{"formula": "OsSbS", "sg": "P21/c", "xc": "r²SCAN", "dE_g/dP [meV/GPa]": 9.0, "computed band-gap deformation potential dE_g/d ln V [eV]": -1.44, "computed volume deformation potential of the minimum direct band gap [eV]": -2.87, "bulk modulus −V(∂P/∂V) [GPa]": 159}
{"formula": "tetragonal Hf2Fe2Ir2GaAl", "sg": "No. 115", "xc": "r²SCAN", "C11 [GPa]": 381, "C12 [GPa]": 124, "C13 [GPa]": 143, "C33 [GPa]": 362, "C44 [GPa]": 128, "C66 [GPa]": 110}
{"formula": "tetragonal Nb4MnSi3", "sg": "No. 140", "xc": "r²SCAN", "avg. Bader vol. (Nb) [Å³]": 14.7, "avg. Bader vol. (Mn) [Å³]": 12.1, "avg. Bader vol. (Si) [Å³]": 17.1}
{"formula": "monoclinic Ca2CrHfO6", "sg": "No. 14", "xc": "r2SCAN+U", "E_form [eV per atom]": -3.17}
{"formula": "orthorhombic CeNi5Si2", "sg": "No. 71", "xc": "r²SCAN", "occupation n_3p per Si atom": 3.0, "mean energy of the filled silicon 3p states measured from the Fermi level [eV]": -4.16}
{"formula": "orthorhombic strontium cobaltite", "sg": "No. 20", "xc": "r2SCAN+U", "E_form [eV per atom]": -1.91}
{"formula": "triclinic Li2AgNiF6", "sg": "No. 1", "xc": "r2SCAN+U", "CBM effective mass [m0]": 3.70}
{"formula": "CaFeHf2N4", "sg": "Cmcm", "xc": "r²SCAN", "mean atomic volume [Å³/atom]": 12.3}
{"formula": "orthorhombic Nb2P", "sg": "No. 62", "xc": "r²SCAN", "first-neighbor distance r(Nb–P) [angstrom]": 2.50}
{"formula": "tetragonal BaY2Mg3", "sg": "No. 123", "xc": "r²SCAN", "mean atomic volume [Å³/atom]": 31.7}
{"formula": "cubic La4CuAl3O12", "sg": "No. 229", "xc": "r²SCAN", "ratio of bulk to shear moduli (K/G)": 1.54, "v_l [km/s]": 7.56, "transverse sound velocity [km/s]": 4.46, "average acoustic velocity [km/s]": 4.94, "Debye temperature [K]": 661, "theoretical minimum κ_L [W/m·K]": 1.9}
{"formula": "CsReF6", "sg": "R-3", "xc": "r²SCAN", "density of states effective mass for electrons [m0]": 15, "effective DOS N_c (T = 300 K) [cm⁻³]": 1.5e+21, "energy separation to the next conduction band of the same spin [eV]": 4.48, "energy distance to the bottom of the conduction band of opposite spin [eV]": 0.81, "m_h [m0]": 44, "DOS effective mass m*_DOS (holes) [m0]": 25}